Simulation summary

Q: What does optB88-vdW give for the point defect Si_Al (site 1 of 3) in orthorhombic PtCuAl6 [Pmmm] (site fraction 1/24)?
A: The density of states within about 0.4 eV of the Fermi level is 0.340 states/eV per atom.

Task: estimate the DFT-r2SCAN result for O substituting for N in Sc8ZrN6 [R-3] (16.7% O) (remark: doubtful: the average over energy may be far from the value at the Fermi level itself, and can even change the other way).
Answer: density of states within about 0.4 eV of the Fermi level 0.430 states/eV per atom

Task: estimate the r2SCAN+D3(BJ) result for the point defect Cd_Mg in cubic MgScCu2 [Fm-3m] (site fraction 1/8).
Answer: density of states within about 0.4 eV of the Fermi level 0.577 states/eV per atom

Task: estimate the MS-PBEl result for cubic Fr2HgF6 [Fm-3m] (remark: doubtful: the average over energy may be far from the value at the Fermi level itself, and can even change the other way).
Answer: density of states within about 0.4 eV of the Fermi level 0.616 states/eV per atom

Q: What does BEEF-vdW give for orthorhombic CuInSbS4 [Imma]?
A: The density of states within about 0.4 eV of the Fermi level is 0.334 states/eV per atom.

Task: estimate the DFT-HSE06 result for monoclinic NbW4Mo [C2/m].
Answer: density of states within about 0.4 eV of the Fermi level 0.355 states/eV per atom

Task: estimate the rMS-RPBEl result for the point defect V_C^{×} in trigonal Sc3C2 [P-3m1] (simulation box of 35 atoms).
Answer: density of states within about 0.4 eV of the Fermi level 0.453 states/eV per atom

Task: estimate the mBEEF result for the point defect V_Zr^{×} in monoclinic SnZr2MoS8 [C2/m] (simulation box of 24 atoms).
Answer: density of states within about 0.4 eV of the Fermi level 0.257 states/eV per atom

Q: What does DFT-HSE06 give for the point defect V_Y^{×} in trigonal Mg3Y3PdAuCu [P3] (simulation box of 27 atoms) (remark: doubtful: the average over energy may be far from the value at the Fermi level itself, and can even change the other way)?
A: The density of states within about 0.4 eV of the Fermi level is 0.626 states/eV per atom.

Q: What does DFT-PBEsol give for tetragonal ZrNbTa2Si2 [P4mm]?
A: The density of states within about 0.4 eV of the Fermi level is 0.463 states/eV per atom.

Task: estimate the HISS result for the point defect Au_Pd in orthorhombic La5PdCu2 [Fmmm] (site fraction 1/4).
Answer: density of states within about 0.4 eV of the Fermi level 0.961 states/eV per atom

Task: estimate the MS-B86bl result for the point defect Sc_Ti in cubic TiFe4Au [F-43m] (site fraction 1/4) (remark: doubtful).
Answer: density of states within about 0.4 eV of the Fermi level 0.769 states/eV per atom, spin polarisation near the Fermi level -47.34 %, net spin moment of the cell 35.33 μB and largest spin moment on one atom 2.480 μB

Q: What does AM05 give for the point defect Ga_Sn (site 2 of 4) in monoclinic Sn4Si3Ge5 [Cm] (dopant: Ga, 25%)?
A: The density of states within about 0.4 eV of the Fermi level is 0.197 states/eV per atom.

Q: What does DFT-r2SCAN give for a neutral Pt vacancy in FePtNi2 [P4/mmm] (32-atom cell)?
A: The density of states within about 0.4 eV of the Fermi level is 0.583 states/eV per atom, the spin polarisation near the Fermi level is -53.76 %, the net spin moment of the cell is 41.57 μB and the largest spin moment on one atom is 3.379 μB.

Q: What does OFR2 give for the point defect I_Te (5-fold site) in triclinic Ge2SbTe4 [P-1] (site fraction 1/20)?
A: The density of states within about 0.4 eV of the Fermi level is 0.338 states/eV per atom.

Q: What does DFT-HSE06 give for Pt2Ag3 [P2/m]?
A: The density of states within about 0.4 eV of the Fermi level is 0.340 states/eV per atom.

Task: estimate the mTASK result for monoclinic Ta2Mo2S3Se5 [Cm].
Answer: density of states within about 0.4 eV of the Fermi level 0.289 states/eV per atom

Q: What does DFT-HSE06 give for the point defect Au_Li in cubic Li3BaNb4O12 [Im-3] (site fraction 1/6)?
A: The density of states within about 0.4 eV of the Fermi level is 0.126 states/eV per atom.

Q: What does r2SCAN+D3(BJ)-ATM give for the point defect V_P^{×} in tetragonal ScCu4P2 [P4_2/mnm] (simulation box of 28 atoms)?
A: The density of states within about 0.4 eV of the Fermi level is 0.300 states/eV per atom.

Task: estimate the rVV10 result for the point defect Sb_Te (site 1 of 4) in monoclinic ZrSeTe [Cm] (site fraction 1/12).
Answer: density of states within about 0.4 eV of the Fermi level 0.286 states/eV per atom

Q: What does DFT-r2SCAN give for Cd substituting for Au (next to 3 In and 6 Lu) in LuAuIn [P31m] (1 in 9)?
A: The density of states within about 0.4 eV of the Fermi level is 0.272 states/eV per atom.

Task: estimate the DFT-HSE06 result for the point defect V_Sn^{×} in hexagonal Y6GaSn2 [P-62m] (simulation box of 27 atoms).
Answer: density of states within about 0.4 eV of the Fermi level 0.974 states/eV per atom

Q: What does DFT-HSE06 give for the point defect V_F^{×} (4-fold site) in tetragonal K2NaCdF6 [I4/m] (simulation box of 30 atoms) (remark: doubtful: the average over energy may be far from the value at the Fermi level itself, and can even change the other way)?
A: The density of states within about 0.4 eV of the Fermi level is 0.423 states/eV per atom.

Task: estimate the DFT-PBEsol result for Ge substituting for C (next to 1 Si and 3 Ti) in Ti2SiMoC4 [P3m1] (1 in 16).
Answer: density of states within about 0.4 eV of the Fermi level 0.415 states/eV per atom

Task: estimate the DFT-HSE06 result for rhombohedral Zr3TiNb3N8 [R-3m].
Answer: density of states within about 0.4 eV of the Fermi level 0.287 states/eV per atom

Q: What does DFT-HSE06 give for orthorhombic Ti2Pd3 [Cmcm]?
A: The density of states within about 0.4 eV of the Fermi level is 0.505 states/eV per atom.

Task: estimate the DFT-r2SCAN result for the point defect Ni_Ru in tetragonal YRu2GeP [I4mm] (site fraction 1/10).
Answer: density of states within about 0.4 eV of the Fermi level 0.384 states/eV per atom

Task: estimate the LAK result for the point defect Sr_Ba^{×} in cubic ordered Ba0.5Sr0.5Al2 [F-43m] (simulation box of 24 atoms).
Answer: density of states within about 0.4 eV of the Fermi level 0.469 states/eV per atom

Task: estimate the vdW-DF2 result for Na substituting for Ba (site 2 of 2) in 9R-BaRuO3 [R-3m] (1 in 6).
Answer: density of states within about 0.4 eV of the Fermi level 0.617 states/eV per atom

Q: What does r2SCAN+D3(BJ)+SOC give for orthorhombic Ti2Au2AlIn [Amm2] (remark: doubtful: the average over energy may be far from the value at the Fermi level itself, and can even change the other way)?
A: The density of states within about 0.4 eV of the Fermi level is 0.770 states/eV per atom.

Task: estimate the DFT-PBEsol result for the point defect V_Si^{×} (site 8 of 8) in rhombohedral SnGe5Si8 [R3m] (simulation box of 42 atoms) (remark: doubtful: a label or description may not fit the structure that was computed).
Answer: density of states within about 0.4 eV of the Fermi level 0.148 states/eV per atom

Q: What does DFT (LDA) give for the point defect Re_W in orthorhombic HfWSi [Pnma] (site fraction 1/8)?
A: The density of states within about 0.4 eV of the Fermi level is 0.457 states/eV per atom.